Simulation summary

1. *CHCC → *CCC + *H over Mo(111): optB88-vdW//rev-vdW-DF2 (remark: the same calculation in rev-vdW-DF2 missed its lab check) activation barrier from the adsorbed reactant 1.30 eV
2. reaction CH3C(CH2)CHC(CH3)CH2O* → dmpd* + O* on Ru(10-11), dmpd: 2,4-dimethylpentadienyl: r²SCAN+rVV10//rev-vdW-DF2 (remark: the same calculation in rev-vdW-DF2 missed its lab check) activation barrier from the adsorbed reactant 0.75 eV
3. reaction O2* → 2 O* on Si-terminated hexagonal MoSi2(10-11): rev-vdW-DF2 (remark: this method missed its lab check; it probably has a faster way to split) activation barrier from the adsorbed reactant 0.01 eV, energy of the transition state relative to the gas-phase reactant -2.84 eV
4. the reaction SiCl3CH3* → SiCl2CH3* + Cl* on Ru/Si-terminated CsCl-type RuSi(110): r²SCAN+rVV10//rev-vdW-DF2 (remark: the same calculation in rev-vdW-DF2 missed its lab check; DFT didn't follow the whole path) activation barrier from the adsorbed reactant 0.76 eV, energy of the transition state relative to the gas-phase reactant 0.15 eV
5. CH$_2$CCH(a) → CHCCH(a) + H(a) on NiSi(111)-Ni/Si: r²SCAN+rVV10//rev-vdW-DF2 (remark: the same calculation in rev-vdW-DF2 missed its lab check) activation barrier from the adsorbed reactant 1.22 eV
6. CH$_3$C(a) → CH$_3$(a) + C(a), Al$_3$Ti(110), Al termination: optB88-vdW//rev-vdW-DF2 (remark: the same calculation in rev-vdW-DF2 missed its lab check) activation barrier from the adsorbed reactant 1.78 eV
7. *Al(CH$_3$)Cl$_2$ → *Al(CH$_3$)Cl + *Cl over Rh(211): RPBE//rev-vdW-DF2 activation barrier from the adsorbed reactant 0.05 eV, energy of the transition state relative to the gas-phase reactant -1.30 eV
8. conversion of Ta(NH$_2$)F$_4$* to Ta(HF)(NH)F$_3$* on N-terminated ε-TaN(10$\bar{1}$1): optB88-vdW//rev-vdW-DF2 (remark: the same calculation in rev-vdW-DF2 missed its lab check) activation barrier from the adsorbed reactant 1.62 eV
9. scission of SiCl$_3$F* into SiCl$_2$F* and Cl* on the (100) face of the δ phase of Ni$_2$Si terminated by Ni (axes b < a < c): RPBE//rev-vdW-DF2 (remark: the reactant is unbound in this method, so this means little) activation barrier from the adsorbed reactant 0.42 eV
10. elementary step AlH(CH$_3$)I* → Al(CH$_3$)I* + H* on the Al-terminated (110) surface of γ-TiAl: r²SCAN+rVV10//rev-vdW-DF2 (remark: the same calculation in rev-vdW-DF2 missed its lab check; the saddle has no imaginary mode on a rigid slab; the saddle is mainly another motion than the bond's breaking; the slab's lower magnetic state isn't used) activation barrier from the adsorbed reactant 0.05 eV, energy of the transition state relative to the gas-phase reactant -2.05 eV
11. the reaction CHCO* → CH* + CO* on Pt(111): optB88-vdW//rev-vdW-DF2 (remark: the same calculation in rev-vdW-DF2 missed its lab check) activation barrier from the adsorbed reactant 0.79 eV
12. C–H bond cleavage in adsorbed 1,3-cyclohexadiene to give cyclo[CH$_2$CHCHCHCHCH]* and H* on Ir(111), chd: 1,3-cyclohexadiene: rev-vdW-DF2 (remark: this method missed its lab check) activation barrier from the adsorbed reactant 0.44 eV, energy of the transition state relative to the gas-phase reactant -2.09 eV
13. dissociation of adsorbed SiH$_3$CH$_2$CHCH$_2$ into adsorbed CH$_2$CHCH$_2$ and SiH$_3$ on the Si-terminated CoSi$_2$(111) surface: optB88-vdW//rev-vdW-DF2 (remark: the same calculation in rev-vdW-DF2 missed its lab check) activation barrier from the adsorbed reactant 1.19 eV, energy of the transition state relative to the gas-phase reactant 0.59 eV
14. surface decomposition of C$_2$H$_5$* to C$_2$H$_4$* + H* on the Al termination of Al$_3$Ta(110): RPBE//rev-vdW-DF2 activation barrier from the adsorbed reactant 1.33 eV
15. SiHOCH(CH$_2$N(CH$_3$)$_2$)(CH$_3$)* → SiOCH(CH$_2$N(CH$_3$)$_2$)(CH$_3$)* + H* on the Cu(111) surface: RPBE//rev-vdW-DF2 (remark: a lower path, on which other bonds change too, may exist) activation barrier from the adsorbed reactant 0.46 eV
16. the reaction SiICH3* → SiCH3* + I* on Si-terminated PtSi(011) (axes b < a < c): optB88-vdW//rev-vdW-DF2 (remark: the same calculation in rev-vdW-DF2 missed its lab check) activation barrier from the adsorbed reactant 0.10 eV